r²SCAN+SOC predicts that a neutral ruthenium-on-tungsten antisite in TiNbWRu (Pmmm, No. 47) (supercell of 32 atoms) has a density of states within about 0.4 eV of the Fermi level of 0.529 states/eV per atom.
PBEsol+DMFT gives Zr substituting for La in LaNi2O4 (C2/c) (1 in 4) a largest lasting moment of a d shell in the paramagnet of 1.601 μB and a largest instantaneous moment of a d shell of 1.745 μB.
PBEsol+DMFT gives a platinum dopant on an iron site (next to 8 Fe) in D03 Fe3Ge (with 8.33% platinum) a largest lasting moment of a d shell in the paramagnet of 2.357 μB and a largest instantaneous moment of a d shell of 2.614 μB.
DFT (PBEsol) predicts that a (010)-oriented BaAgBiSe3 surface (P21/m, No. 11) (6.4-Å-thick slab) has a surface energy of 0.57 J/m2.
DFT (PBEsol) gives a silver dopant on a calcium site in ordered CsCaP0.5As0.5 (P4mm, No. 99) (1 out of 8) a net spin moment of the cell of 0.985 μB and a largest spin moment on one atom of 0.113 μB.
BEEF-vdW gives Ca2Sn2AsP (P4mm) (remark: doubtful: it includes the strain energy of another functional's geometry) an energy of formation of -0.73 eV/atom.
DSH predicts that Ga substituting for Zn (site 1 of 2) in MgHgZn2Te4 (I-4) (1 in 8) has a calculated widest gap near the Fermi level of 1.278 eV and a largest spin moment on one atom of 0.102 μB.
DFT-LDA gives a neutral tellurium vacancy in a sheet of indium monotelluride (supercell of 36 atoms, under indium-rich conditions) (remark: doubtful: it includes the strain energy of another functional's geometry) a defect formation energy of 1.89 eV.
PET-MAD-S 1.6 (machine-learned potential) gives Ba6GaBiSb (P-6, No. 174) a shear modulus (Hill average) of 12.49 GPa, a Young's modulus (Hill average) of 31.78 GPa, a highest zone-centre vibration of the computed cell of 111.5 cm⁻¹, an energy of mixing from Ba6GaSb2 and Ba6GaBi2 in the P-62m structure of 0.331 meV/atom, a Poisson's ratio (Hill average) of 0.272 and a longitudinal speed of sound in a polycrystal of 2.749 km/s.
revTPSS predicts that a (11-20)-oriented KRhSe2 surface (R-3m, No. 166) (9.6-Å-thick slab) (remark: doubtful: it includes the strain energy of another functional's geometry) has a surface energy of 0.67 J/m2.
HISS predicts that CrGe2F6 (P-1, No. 2) (remark: doubtful) has a mean electron mass of 0.96 m_e.
DFT (PBEsol) predicts that a neutral In-on-Zn antisite in La2ZnIn (P4/mmm) (32-atom cell) has a density of states within about 0.4 eV of the Fermi level of 0.872 states/eV per atom.
HSE06 hybrid DFT predicts that a neutral tellurium vacancy (site 6 of 7) in ordered Cd0.875Zn0.125Se0.125Te0.875 (R3m, No. 160) (48-atom simulation cell, with respect to the elemental phases) (remark: doubtful: it includes the strain energy of another functional's geometry) has a defect formation energy of 2.81 eV.
r2SCAN meta-GGA predicts that a neutral native indium interstitial in CsInBr3 (R-3, No. 148) (30-atom simulation cell, with respect to the elemental phases) has a defect formation energy of 1.24 eV.
DFT-LDA gives a (110)-oriented neptunium monoselenide surface (Fm-3m, No. 225) (10.1-Å-thick slab) a net moment of 2.19 μB/atom.
DFT (PBEsol) predicts that a (100)-oriented Mg4PtCu surface (I422, No. 97) (12.8-Å-thick slab) has a work function of 3.41 eV.